crystal & symmetry & system & theory & remark & result \\
\hline
interstitial O near the interface of Al2SiO5 on GaN(0001) & - & 0.0 Å into the amorphous Al2SiO5 from interface 2, the N face, (000-1), of GaN against Al2SiO5, bonded to 1 Al + 3 Ga at charge +2, bonded to 1 Ga + 2 Si at charge -2 & hybrid DFT (HSE06) & one site in one model; this method missed its lab check; includes rebonding & mass-weighted displacement ΔQ between the charge states (0/-2) 8.8 amu^½ Å \\
beta-Ga$_2$O$_3$ & C2/m & Os substituting for Ga, Ga site in a shell of 6 O, mean radius 2.00 Å, charge states +2 and +1 with net moments of 3 μB and 2 μB respectively & DFT (r2SCAN) & - & mass-weighted displacement ΔQ between the charge states (+2/+1) 1.47 amu^½ Å; largest displacement of an atom between the charge states (+2/+1) 0.10 Å \\
θ-Al$_2$O$_3$ & C2/m & O-site vacancy, 3-fold Al-coordinated O site, mean distance 1.79 Å, total magnetic moment 1 μB for q = +1 and 0 μB for q = 0, metastable configuration for q = +1 & HISS & one charge is never the lowest (negative U) & mass-weighted displacement ΔQ between the charge states (+1/0) 2.09 amu^½ Å; largest displacement of an atom between the charge states (+1/0) 0.22 Å \\
diamond cubic Si & Fd-3m & Al on Si's site next to interstitial Ni, net spin 1 μB at charge 0 and 0 μB at charge -1 & hybrid DFT (HSE06) & - & mass-weighted displacement ΔQ between the charge states (0/-1) 2.72 amu^½ Å; largest displacement of an atom between the charge states (0/-1) 0.33 Å \\
wurtzite GaN & - & pair made of Mn substituting for Ga and a N-site vacancy, total spin moment of 4 μB in the +1 charge state and 5 μB in the 0 charge state, with a metastable structure in the +1 charge state & DFT (r2SCAN) & - & mass-weighted displacement ΔQ between the charge states (+1/0) 2.43 amu^½ Å; largest displacement of an atom between the charge states (+1/0) 0.26 Å \\
3C-SiC & F-43m & Cu on Si's site, net spin 2 μB at charge +1 and 3 μB at charge 0 & hybrid DFT (HSE06) & the spin is unsure & mass-weighted displacement ΔQ between the charge states (+1/0) 0.60 amu^½ Å; largest displacement of an atom between the charge states (+1/0) 0.04 Å \\
interstitial N near the interface of HfO2/SiO2 on Si(001) (model 2) & - & 0.3 Å into the amorphous SiO2 from interface 3, the second interface of SiO2 with HfO2, bonded to 1 Hf + 1 O + 1 Si at charge 0, bonded to 1 O + 2 Si at charge -1 & hybrid DFT (HSE06) & one site in one model; one charge is only metastable; its depth differs with its charge; this method missed its lab check; includes rebonding & mass-weighted displacement ΔQ between the charge states (0/-1) 18.1 amu^½ Å \\
H interstitial defect near the Al$_2$O$_3$–In$_{0.5}$Ga$_{0.5}$As(110) interface & - & 8.0 Å into the In0.5Ga0.5As from interface 2, the lower (110) face of In0.5Ga0.5As against Al2O3, bonded to 1 As at charge +1, bonded to 1 Ga at charge -1 & hybrid DFT (HSE06) & one site in one model; a metastable level; its depth differs with its charge; this method missed its lab check; includes rebonding & mass-weighted displacement ΔQ between the charge states (0/-1) 15.5 amu^½ Å \\
diamond-cubic Ge & - & pair made of B on a lattice site and N on a lattice site, overall spin moment 2 μB when the defect charge is -2, 1 μB when it is -3 & DD-r2SCAN & one charge is never the lowest (negative U); the spin is unsure; it has rearranged away from the named sites; the pair isn't bound at some charges & mass-weighted displacement ΔQ between the charge states (-2/-3) 2.51 amu^½ Å; largest displacement of an atom between the charge states (-2/-3) 0.31 Å \\
2H-AlN & - & pair made of Ga substituting for Al and a N-site vacancy, total spin moment of 0 μB in the -1 charge state and 1 μB in the -2 charge state, with a metastable structure in the -1 charge state & hybrid DFT (HSE06) & - & mass-weighted displacement ΔQ between the charge states (-1/-2) 2.58 amu^½ Å; largest displacement of an atom between the charge states (-1/-2) 0.22 Å \\
CaF2 & Fm-3m & O on F's site, net spin 1 μB at charge +2 and 0 μB at charge +1 & DD-r2SCAN & - & mass-weighted displacement ΔQ between the charge states (+2/+1) 4.14 amu^½ Å; largest displacement of an atom between the charge states (+2/+1) 0.37 Å \\
C-type Y$_2$O$_3$ & - & O self-interstitial, overall spin moment 1 μB when the defect charge is +1, 0 μB when it is 0 & hybrid DFT (HSE06) & - & mass-weighted displacement ΔQ between the charge states (+1/0) 3.84 amu^½ Å; largest displacement of an atom between the charge states (+1/0) 0.47 Å \\